We ran r2SCAN meta-GGA on SrTaOF5 (Pmmn) and found that its volume is 13 Å³ per atom.
When TiVInC (P63mc) is calculated with DFT (PBEsol), the volume is 14 Å³ per atom.
We ran r2SCAN meta-GGA on VW8O25 (P21/m) and found that its volume is 14 Å³ per atom.
We ran r2SCAN+rVV10 on SiSe (Cmc21) and found that its volume is 24 Å³ per atom.
When Mn2Ir3Pd2 (I4/mmm) is calculated with r2SCAN meta-GGA, the volume is 14 Å³ per atom.
When ZnOsO4 (Cmmm) is calculated with r2SCAN meta-GGA, the volume is 11 Å³ per atom.
When MnSi2O6 (C2/c) is calculated with r2SCAN meta-GGA, the volume is 11 Å³ per atom.
We ran r2SCAN meta-GGA on Zr4O5N2 (Amm2) and found that its volume is 14 Å³ per atom.